{"compound": "EuCrO4 (110)", "space_group": "#141", "system": "5.2 Å film", "method": "HISS", "calculated band-gap energy [eV]": 0.46}
{"compound": "La4CoBiSb", "space_group": "Amm2", "method": "HSE06", "calculated band-gap energy [eV]": 0.00}